Calculated properties

| formula | space group | case | method | remark | result |
|---|---|---|---|---|---|
| barium zinc phosphide BaZnP | C2/m, No. 12 | (110) slab, 11.7 Å film | BEEF-vdW | - | electron affinity 2.8 eV |
| strontium tantalum oxide SrTa4O11 | P6_322, No. 182 | S_O defect (site 2 of 3), 1 in 22 | GGA-PBEsol | - | substitution energy E_sub 3.9 eV |
| CeOBiS2 | P4/nmm | (101) surface, 7.8 Å film | MACE-MPA-0 (machine-learned potential) | - | surface formation energy 0.6 J m⁻² |
| scandium titanium oxide ScTiO | P4/nmm, No. 129 | (110) slab, 8.9 Å film | MS0 | doubtful: it includes the strain energy of another functional's geometry | surface formation energy 1.4 J m⁻² |
| wolframite-type indium niobate | - | Mn_In defect, 1 in 4 | PBEsol+DMFT | - | maximum dynamically screened moment of a d shell in the paramagnetic state 3.891 Bohr magnetons; max. instantaneous d moment 3.969 Bohr magnetons |
| AlB2-type ScB2 | P6/mmm | V substituting for Sc, 1 in 8 | DFT-LDA | - | DOS near EF (about ±0.4 eV) 0.272 states/eV per atom |
| sodalite-type tetracalcium trialuminate | - | Fe_Al defect, 1 in 12 | r2SCAN+rVV10 | - | calculated widest band gap in the vicinity of the Fermi level 3.056 eV; calculated E_LUMO − E_HOMO 3.056 eV |
| CsO3Cl | R3m, No. 160 | (11-20) slab, 6.3 Å film | r2SCAN+rVV10 | - | E_vac − E_VBM 6.6 eV |